Simulation summary

## amorphous In-Zn oxide (In:Zn = 1:3), O atom (bonded to 2 In and 2 Zn at 1.99 to 2.27 Å), defect-free, quenched sample 6
DFT (r2SCAN) results
remark: such values missed their lab check; a learned potential made the glass
quadrupole coupling C_Q of ¹⁷O: 2.43 MHz
field-gradient asymmetry η: 0.37

## reaction Rh(acac)(cod)* → Rh(cyclo[CH2CH2CHCHCH2CHCHCH])(acac)* + H* on Rh(211) precovered with 7.9 NH per nm², 1.78 nm² cell, acac: acetylacetonate, cod: 1,5-cyclooctadiene
optB88-vdW//rev-vdW-DF2 results
remark: the same calculation in rev-vdW-DF2 missed its lab check on clean surfaces' barriers; the surface itself rearranges; any barrier to entering the layer is left out
energy of the transition state relative to the gas-phase reactant: -0.23 eV

## interstitial O in amorphous InGaZnO4 (cooled at 3 K/ps), mean over sites
hybrid DFT (HSE06) results
remark: a learned potential made the glass; not checked against measurements; it may sooner change its charge at some sites; a lower hop is often missed
lowest single-hop barrier (charge -2, the spare oxide ion moves on): 0.76 eV

## H interstitial near the interface of fully strained In0.5Ga0.5P on GaAs(001), depth 5.3 Å in In0.5Ga0.5P from interface 1, P-bonded (1) at charge +1, Ga-bonded (1) at charge -1
HISS results
remark: one site in one model; a metastable level in HSE06; its depth differs with its charge; the same calculation in HSE06 missed its lab check
transition level above valence band of GaAs (+1/0): 1.51 eV
transition level above valence band of GaAs (0/-1): 0.65 eV

## BN (boron nitride) (F-43m, #216), Fe interstitial (Fe_i), q = -1, 1 unpaired spin, defect density 1e20 cm⁻³, without phonon-carrier scattering
r2SCAN + T-matrix and Boltzmann transport results
remark: this method missed its lab check on dopants that give free carriers; the defect's scattering is probably a little low; leaves out scattering by the defect's spin or reorientation; may not be converged in the phonon mesh
lattice thermal conductivity at 300 K (free paths limited by boundaries to 20 nm): 46.6 W/(m K)
lattice thermal conductivity at 300 K (free paths limited by boundaries to 100 nm): 92.0 W/(m K)
lattice thermal conductivity at 300 K (free paths limited by boundaries to 1000 nm): 138 W/(m K)

## RhSi (Pnma), He migration by the interstitial mechanism, on the way He takes a site of Si and pushes that atom out, at the highest saddle for diffusion in three dimensions, He next to 4 Rh and 3 Si, host Si displaced off the lattice sites
DFT (r2SCAN) results
vibrational energy ħω of He in the fixed host (lower of two modes across the path): 59 meV
vibrational energy ħω of He in the fixed host (higher of two modes across the path): 89 meV

## amorphous Ga-Zn-O with Ga:Zn = 1:2, Ga atom (bonded to 4 O at 1.82 to 1.89 Å), defect-free, melt-quenched sample 3
DFT (r2SCAN) results
remark: such values missed their lab check; a learned potential made the glass
quadrupole coupling C_Q of ⁷¹Ga: -19.4 MHz
field-gradient asymmetry η: 0.41

## zinc-blende indium monophosphide, Mg substituting for In adjacent to a P antisite on the In site (Mg_In–P_In), charge -1, atom: P with 3 In at 2.52 to 2.53 Å, 2.3 Å from the defect
HSE06 ΔSCF on r2SCAN geometries results
remark: such values missed their lab check, which had only other elements; one k-point can split like atoms by about 0.3 eV
core-level P 2p binding-energy shift (relative to the perfect crystal): -0.86 eV

## CO2* on Mo3Si(110) (Si-terminated) with 17.0 O per nm² pre-adsorbed, simulation cell of 1.35 nm² in the surface plane
optB88-vdW//rev-vdW-DF2 results
remark: the same calculation in rev-vdW-DF2 missed its lab check on clean surfaces; the surface itself rearranges; the layer rearranges into a lower form than its reference; an adsorbed state may be short-lived; the layer has a lower arrangement that the search missed; the search may have missed a lower arrangement of the layer; may include a further rebuilding of the surface; it binds differently on the clean surface
change in adsorption energy from the clean surface (positive if weaker): 0.06 eV

## 4H-SiC (P63mc), F on C's site next to vanadium (V, which isn't a vacancy) on Si's site, 4H polytype, charge +2, spin 1, on the hexagonal site of C and the quasi-cubic site of Si, about C1 symmetry, nucleus: Si with 4 C at 1.87 to 1.90 Å, 3.14 Å from the atom with the most spin, mean of 2 alike
hybrid DFT (HSE06) results
remark: the isotropic part lacks core polarization
isotropic ²⁹Si hyperfine coupling a: -15.5 MHz
axial ²⁹Si hyperfine coupling b (A∥ = a + 2b): -1.23 MHz

## (101) surface of α-cristobalite SiO2 with 4.9 Q³ silanols/nm², band of the antisymmetric Mo-Cl stretch of Cl bonded to Mo (one mode per cell) at the reacting site before the step O-MoCl4* + BEt3 → O-MoEtCl3* + BEt2Cl (earlier: MoCl5 binds at O-H and loses Cl as HCl), lateral cell size 1.6 nm²
DFT-PBEsol results
remark: such values missed their lab check in r2SCAN+rVV10; less sure, as it couples to atoms that were held
harmonic wavenumber: 434 cm-1

## a-Al3O3N, one triplet O2 molecule
r2SCAN+rVV10 results
remark: not checked against measurements; a learned potential made the glass; the search can miss sites where the gas takes an electron or reacts; for the intact gas, which may also react with the glass; may be too low, as a cell with no path isn't counted; in some cells the gas reacts beyond the saddle, or the gas is partly an ion, which semilocal DFT favours, or some of the gas's spin passes to the glass, or the barrier is only a lower bound for its path, or a lower path may be missing
barrier to permeation (highest point of the easiest path through the glass, relative to the free gas, median over 4 cells): 4.49 eV
barrier to permeation with zero-point energy (highest point of the easiest path through the glass, relative to the free gas, median over 4 cells): 4.54 eV